Simulation summary

- Pd3AuSn6 in R-3m: DFT (r2SCAN) imaginary dielectric function ε_2 (interband only) at 0.5 eV 66, imaginary dielectric function ε_2 (interband only) at 0.75 eV 48, imaginary dielectric function ε_2 (interband only) at 1 eV 42, imaginary dielectric function ε_2 (interband only) at 1.25 eV 33, imaginary dielectric function ε_2 (interband only) at 1.5 eV 27, imaginary dielectric function ε_2 (interband only) at 2 eV 25
- ZnIn2TeS3 in P2/m: r2SCAN+rVV10 bulk modulus B 37 GPa
- GaTi3VSe8 in R3m: DFT (r2SCAN) mean atoms-in-molecules (AIM) charge on Ga 1.08 e, mean atoms-in-molecules (AIM) charge on Ti 1.67 e, mean atoms-in-molecules (AIM) charge on V 1.30 e, mean atoms-in-molecules (AIM) charge on Se -0.92 e
- K4CaF6 in R-3c: r2SCAN shifted to the HSE06 gap long-wavelength refractive index 1.40, electronic dielectric constant 1.96, n at 589 nm 1.41, birefringence Δn at long wavelengths 0.006, optical birefringence at 589 nm 0.006, Abbe no. 100